compound, space group, system, theory, remark, result
AlPt6Ta, #123, -, DFT-PBEsol, doubtful, ρ(300 K) 33.6 micro-ohm cm
ordered Sr1.75Ca0.25As, #12, -, SCAN+rVV10, -, cell volume per atom 31.8 Å^3/atom
AlGaCuZr, #47, -, DFT-r2SCAN, -, E_form -0.47 eV atom⁻¹
Bi2RbTlS4, #5, -, PET-OMAD-S (machine-learned potential), -, cell volume per atom 29.7 Å^3/atom
Ni5Hf, #65, -1.5% biaxial strain in the (100) plane, DFT-r2SCAN, without LO-TO splitting, highest optical phonon frequency at Γ 274 cm⁻¹
In2Pt, #225, +3% shear strain between [110] and [001], DFT-PBEsol, -, electronic density of states near the Fermi level (within about 0.2 eV) 0.379 states/eV per atom; mean magnitude of the group velocity on the Fermi surface 11.31 10⁵ m/s; strain energy per atom 1.853 meV per atom; shearing stress 0.887 GPa
MgCN2, #194, -, GLLB-SC, -, computed band gap 6.11 eV
HfMnRuRh, F-43m, -, mBEEF, -, total magnetic moment per atom 1.12 μB per atom